Simulation summary

formula & system & theory & remark & wavenumber of the imaginary mode with the remaining glass immobilised [cm^-1] & distance of the departing oxygen atom from the attacked strontium atom [Å] & distance between the attacked Sr and the N of the molecule [Å] & d(N_molecule–H_transferred) [Å] & distance of the transferred hydrogen atom from the leaving oxygen atom [Å] \\
\hline
a-SrTiO$_{3}$ & reaction Sr-O + NH3 → Sr-NH2 + H-O of one molecule with one Sr-O bond, at one 2.61 Å bond picked for a low product, with the attacked Sr bonded to 8 O, and the leaving O to 1 Ti and 3 Sr at angles of 87°, 104° and 159° to the bond, at the transition state & r2SCAN+rVV10 & a learned potential made the glass; other bonds change too; the attacked bond doesn't fully break & 897 & 2.68 & 2.79 & 1.30 & 1.23 \\